First-principles data

| Formula | System | Theory | Remark | Result |
|---|---|---|---|---|
| pristine Co(0001) | reaction RuCp2 → C10H9Ru* + H* (by C-H scission; RuCp2 = bis(cyclopentadienyl)ruthenium), simulation cell cross-section 0.84 nm² | r2SCAN+rVV10 | this method missed its lab check on barriers; a higher saddle may lie on the way | apparent barrier (transition state vs. separated reactants) -0.56 eV |
| a-HfO2 with an OH site density of 6.7 sites/nm² | reaction [C8H17O3P]H* + HfCp(NMe2)3 → [C8H17O3P]Hf(C5H5)(NMe2)2* + HNMe2 (HfCp(NMe2)3 = (cyclopentadienyl)tris(dimethylamido)hafnium) at a full inhibitor layer of octylphosphonic acid (bound by OctPO3H2 + OH* → PC8H17O3* + H* + H2O; 5.0 per nm²), less one molecule per cell,, simulation cell cross-section 1.19 nm² | HSE06-D3(BJ)//r2SCAN+rVV10 | not checked against measurements; from a constrained structure, not a true saddle; one patch of a glass that a learned potential made; the reference layer relaxed to a lower form | apparent barrier (transition state vs. separated reactants) 4.31 eV; activation barrier from the adsorbed state 5.05 eV |
| pristine Cu(111) | reaction C8H20NSi* + H2O → SiMe2(nBu)(NMe2) + OH* at a full inhibitor layer of butyl(dimethylamino)dimethylsilane (bound by SiMe2(nBu)(NMe2) → SiC8H20N* + ½ H2; 1.3 per nm²), cell footprint 1.48 nm², gas pressure set to 10 Pa | transition-state theory on optB88-vdW//r2SCAN+rVV10 | r2SCAN+rVV10 missed its lab check on layers' densities and losses | k_B T² d ln k/dT for the reaction from the adsorbed state at 250 °C 1.10 eV; base-10 logarithm of the unimolecular rate constant from the adsorbed state in s⁻¹ at 250 °C -0.2; decadic logarithm of the reverse reaction rate constant, k in s⁻¹, at 250 °C -3.0; E_A (Arrhenius) for volatile product desorption at 250 °C 1.27 eV; log10(k_des/s⁻¹) of the gaseous product at 250 °C 6.2; log10 of the reaction probability at 250 °C -10.8 |
| TiN (100), bare | reaction RuCpEt(CO)2 → Ru(C5H5)(CO)2* + Et* (RuCpEt(CO)2 = dicarbonyl(cyclopentadienyl)(ethyl)ruthenium), cell footprint 1.16 nm², gas pressure set to 10 Pa | transition-state theory on optB88-vdW//r2SCAN+rVV10 | r2SCAN+rVV10 missed its lab check on sticking probabilities; a structure isn't fully relaxed | k_B T² d ln k/dT for the reaction from the adsorbed state at 250 °C 1.23 eV; base-10 logarithm of the unimolecular rate constant from the adsorbed state in s⁻¹ at 250 °C 3.4; decadic logarithm of the reverse reaction rate constant, k in s⁻¹, at 250 °C -3.4; log10 of the reaction probability at 250 °C -1.7 |
| pristine Mo(110) | Mo(CO)6 adsorbed on a full inhibitor layer of acetic acid (bound by AcOH → C2H3O* + O* + ½ H2; 3.9 per nm²), simulation cell cross-section 1.54 nm² | transition-state theory on r2SCAN+rVV10 | not checked against measurements; with estimated vibrations | Arrhenius E_a for molecular desorption at 250 °C 0.46 eV; lg(A/s⁻¹) for desorption of the undissociated molecule, T = 250 °C 16.4; base-10 logarithm of the rate constant for desorption of the intact molecule in s⁻¹ at 150 °C 10.9; base-10 logarithm of the rate constant for desorption of the intact molecule in s⁻¹ at 250 °C 12.0; base-10 logarithm of the rate constant for desorption of the intact molecule in s⁻¹ at 350 °C 12.7 |
| bare cubic TaN(100), distorted | reaction MoO2Cl2 → MoO2Cl* + Cl* at a full inhibitor layer of bis(dimethylamino)dimethylsilane (bound by SiMe2(NMe2)2 → SiC4H12N* + C2H6N*; 1.3 per nm²), less one molecule per cell,, cell footprint 1.54 nm², gas pressure set to 10 Pa | transition-state theory on rev-vdW-DF2//r2SCAN+rVV10 | not checked against measurements; its electronic state is in doubt; other bonds change too; the ideal slab's distortion is peculiar to this cell; with estimated vibrations | log10 of the site-normalised net rate (s⁻¹) at 250 °C, parallel reactions not considered 3.3; log10 of the site-normalised net rate (s⁻¹) at 400 °C, parallel reactions not considered 2.8; log10 of the site-normalised net rate (s⁻¹) at 550 °C, parallel reactions not considered 2.5 |
| Si-H/NH-terminated β-Si3N4(0001) (6.0 and 6.0 nm⁻², respectively) | tetrakis(dimethylamido)hafnium adsorbed, simulation cell cross-section 1.50 nm² | r2SCAN+rVV10 | - | Δμ per cell on adsorption (positive for positive end outward) -0.01 e Å; zero-point vibrational energy correction to E_ads 0.06 eV; molar entropy of adsorption (harmonic) at 250 °C and 1 bar -249 J/(mol K) |
| a-SiO2 with an OH site density of 4.1 sites/nm² | (1,3-cyclohexadiene)(methylcyclopentadienyl)iridium adsorbed on a full inhibitor layer of (dimethylamino)trimethylsilane (bound by SiMe3(NMe2) + H* → SiC3H9* + C2H7N; 2.8 per nm²), simulation cell cross-section 1.45 nm² | HSE06-D3(BJ)//r2SCAN+rVV10 | not checked against measurements; one patch of a glass that a learned potential made; the slab has a lower form | energy change on adsorption of the intact molecule (negative if bound) -0.68 eV |